First-principles data

crystal & symmetry & case & theory & cell volume per atom [Å3/atom] \\
\hline
rock-salt SrTe & Fm-3m & - & PET-OMat-S (machine-learned potential) & 38.0 \\
Ge$_2$Sn$_2$Se$_3$S & I4/mmm, no. 139 & at p = 1 GPa & r²SCAN & 23.8 \\
GeSb$_2$Se$_2$Te$_2$ & Imm2, no. 44 & - & GGA-PBE & 31.2 \\
Nb$_2$CN & P$\bar{3}$m1, no. 164 & under biaxial strain of +1% in the (0001) plane & PET-OMat-S (machine-learned potential) & 11.3 \\